Computed values

## polar Pca2₁ phase of ZrO2 with 9.38 cat.% Pb and compensating vacancies on 4.69% of O sites, stress-free, one quasi-random Zr29Pb3O61 cell, single domain, axis 1 the long one and 3 along the polarization as counted from fluorite
r2SCAN+rVV10 results
remark: not checked against measurements
elastic stiffness constant C44: 74 GPa
elastic stiffness constant C55: 69 GPa
elastic stiffness constant C66: 87 GPa

## gas-phase reaction Ru(dmpd)2 → Ru(dmpd) + dmpd, dmpd: 2,4-dimethylpentadienyl
a collision-limit estimate on CCSD(T)//PBE0-D3(BJ) results
remark: not checked against measurements
upper limit of log10 k∞ (k∞ in s⁻¹) at 200 °C: -32.2
upper limit of log10 k∞ (k∞ in s⁻¹) at 300 °C: -22.6
upper limit of log10 k∞ (k∞ in s⁻¹) at 400 °C: -16.0

## a-Si3N4 [4.3 NH2 + 4.3 NH per nm²] in comparison with a-SiO2 [4.1 OH per nm²], initial uptake of MoO2Br2 with no inhibitor, precursor at 10 Pa
transition-state theory on optB88-vdW//r2SCAN+rVV10 (no better than guessing on published processes) results
remark: r2SCAN+rVV10 missed its lab check on sticking probabilities; first steps on ideal surfaces, not a film's selectivity; one patch of a glass that a learned potential made; the limits are for a further step that takes 1 s or no time; the slab has a lower form; this approach missed its lab check on selectivity
lower bound on log₁₀(r_Si3N4/r_SiO2) at 250 °C: 2.3
lower bound on log₁₀(r_Si3N4/r_SiO2) at 400 °C: 2.9
lower bound on log₁₀(r_Si3N4/r_SiO2) at 550 °C: 3.1
upper limit of the base-10 logarithm of the uptake rate on Si3N4 relative to SiO2 at 250 °C: 5.1
upper limit of the base-10 logarithm of the uptake rate on Si3N4 relative to SiO2 at 400 °C: 5.1
upper limit of the base-10 logarithm of the uptake rate on Si3N4 relative to SiO2 at 550 °C: 5.0

## wurtzite Al0.67Sc0.33N alloyed with La at 16.7% of the cation sites, (0001) film at -3% biaxial strain, one quasi-random Al24Sc16La8N48 cell, single domain
r2SCAN meta-GGA results
remark: not checked against measurements
piezoelectric modulus e33: 1.83 C m⁻²
piezoelectric modulus e31: -0.42 C m⁻²
piezoelectric modulus e15: -1.07 C m⁻²
effective piezoelectric stress coefficient e31,f of a clamped film: -1.27 C m⁻²

## Ru(0001), with a quarter layer of O in hcp hollows (2×2), etch step *Ru + *OH + HBr(g) → *Ru-Br + H2O(g) (HBr turning OH into H2O; once the site has reacted with 1 HBr), 1.01 nm² cell
r2SCAN+rVV10 results
remark: other bonds change too; the reference surface relaxed to a lower form
r(Ru–Br) for the newly formed bond, product: 2.60 angstrom

## gas-phase dissociation GaMe2(NMe2)⁺ → GaMe2 + NMe2⁺
ωB97M-V//ωB97X-D3(BJ) results
remark: not checked against measurements; a ground state's spin is unsure; the ion is taken intact, though it has a lower isomer
dissociation energy D_0: 4.80 eV

## gas-phase reaction Zn(OtBu)2 → Zn(OtBu) + OtBu
a collision-limit estimate on CCSD(T)//PBE0-D3(BJ) results
remark: not checked against measurements
upper limit of log10 k∞ (k∞ in s⁻¹) at 200 °C: -22.4
upper limit of log10 k∞ (k∞ in s⁻¹) at 300 °C: -15.0
upper limit of log10 k∞ (k∞ in s⁻¹) at 400 °C: -9.8

## h-BN-like Al0.83Sc0.17N with 12.5% La substitution on the cation sublattice, layers constrained to be planar, stress-free, one quasi-random Al34Sc8La6N48 cell
HSE06 on r2SCAN+rVV10 geometries results
remark: this method missed its lab check
calculated bandgap energy (counting any defect levels): 2.68 eV

## copper interstitial in amorphous Ta36Si14N50, relaxed from the largest voids, mean over sites
RPBE on r2SCAN geometries results
remark: not checked against measurements; a learned potential made the glass; the glass settled further at some sites
E_sol (ref. bulk Cu): 0.84 eV

## self-trapped-hole peroxide state (q = +2) in low-density amorphous InGaZnO4 (ρ = 4.75 g/cm³), on atoms within a few Å of an O site at the top of the valence band, originally bonded to Zn at 1.91 Å, Zn at 1.98 Å, In at 2.06 Å, Fermi level at the conduction band minimum, against the perfect film
r2SCAN meta-GGA results
remark: a learned potential made the glass; not checked against measurements, and a related check on crystals missed; one site in one model; the holes would rather be in the valence band
E_f (q = +2): 3.62 eV

## HfO2/SiO2:N/Si(001), mean line of the regular Si atoms inside the amorphous SiO2 on the channel's upper face in a stack
HSE06 ΔSCF results
remark: one small model of the interface; the frozen core made Si's shifts 12% too large in test molecules; includes this model's interface dipole
silicon 2p binding energy minus its average over the interior of the Si layer: 3.66 eV

## GaAs(110) slab with each top Ga terminated by a single OH and each top As by a single H, surface O atom (bonded to Ga, and to Hf of the adsorbate; level with the adsorbate-free surface's top heavy atom) beside the adsorbed product of the step O-H* + HfCl4 → O-HfCl3* + HCl, coverage 0.74 per nm²
HSE06 ΔSCF on r2SCAN+rVV10 geometries results
remark: its lab check passed, but had no case like this; the surface is metastable, as it has a lower form; the product may have lower forms
O 1s binding energy (referenced to the vacuum level of the adsorbate-free surface, calibrated to one measured line): 534.79 eV